Calculated properties

amorphous Ta3N5, reaction Ta-N + HCl → Ta-Cl + H-N of one molecule with one Ta-N bond, mean over 3 typical bonds by r2SCAN+rVV10 (remark: this method missed its lab check on reaction energies; a learned potential made the glass; the search is unsure in glasses with a metal; many such bonds gave no path; at some sites the attacked bond doesn't fully break) => reaction energy ΔE referenced to the isolated molecule and the bare glass, negative if favorable 1.57 eV
NaCl-type AlN with Y substituting 16.7% of the cations, stress-free, one quasi-random Al40Y8N48 cell by HSE06 on r2SCAN+rVV10 geometries (remark: the same calculation in r2SCAN+rVV10 missed its lab check) => energy above the wurtzite phase 322.1 meV per formula unit
4H-SiC(0001) with one OH on every top-layer Si atom, ordered monolayer of the aminosilane C15H33NSi (O-H* + R-SiMe2(NMe2) → O-SiMe2R* + HNMe2, R = undec-10-enyl), 3.05 molecules per nm², 1 per cell by rev-vdW-DF2 (remark: this kind of calculation missed its lab check; on the hexagonally stacked one of this polytype's two terraces; such tilts were far too large; the reference surface relaxed to a lower form) => θ_tilt of the chains (vs surface normal) 51 degrees
In2S3/In2S3 bilayer with α-In2Se3-type layers, sixfold sides facing each other and stacking sequence AbBcA BaCcB, under a vertical pressure of 1 GPa, sites lettered from the bottom, anions in capitals by HSE06 on r2SCAN+rVV10 geometries (remark: not checked against measurements; a layer's own planes slip at some shifts, so it may keep its form only by symmetry) => valence band edge vs. the vacuum level above the top surface (at 0.39 of the way along Γ→K) -5.871 eV, proportion of the valence-band-edge state localised in layer 1 from the bottom 50 %, proportion of the valence-band-edge state localised in layer 2 from the bottom 50 %, E_CBM(Γ) − E_vac (top side) -4.048 eV, layer-resolved CBM weight (layer 1, numbered bottom to top) 53 %, layer-resolved CBM weight (layer 2, numbered bottom to top) 47 %